Computed values

1. LaAl2Ge2 (lanthanum aluminum germanide) (P-3m1, No. 164), (10-10) surface, outermost layer half a layer of La, subsurface AlGe: r²SCAN displacement of surface lanthanum atoms away from the middle of the slab -0.22 angstrom
2. BaTe2 (Pnma), (210) surface, ending in Ba over 2 Te: r2SCAN+rVV10 displacement of surface barium atoms away from the middle of the slab -0.13 angstrom